| Compound | Symmetry | System | Functional | Remark | Conduction-band effective mass [m_0] | experiment |
|---|---|---|---|---|---|---|
| Sc5GaN6 | C2/m | - | PBE | doubtful: the gap is so narrow that the bands may be inverted | 0.24 | - |
| NaCa2LaTi4O12 | P-42m | +0.8% biaxial strain in the (100) plane | PBE | - | 0.70 | - |
| Ba2SbVO6 | Amm2 | - | PBE | doubtful | 3.30 | - |
| double perovskite strontium magnesium tungstate | I4/m | biaxially strained by -3.6% in the (001) plane | LDA | - | 1.26 | - |
| Y2O2Se | P-3m1 | -2% uniaxial strain along [0001] | PBE | - | 0.65 | - |
| In5AlAs6 | Cm | - | r2SCAN | - | 0.03 | - |
| manganese dichloride | C2/m | biaxially strained by -3% in the (001) plane | LDA | doubtful | 1.62 | - |
| KTaO3 | Pm-3m | - | PBEsol | - | 0.39 | electron mass = 0.69 m_e (perovskite) |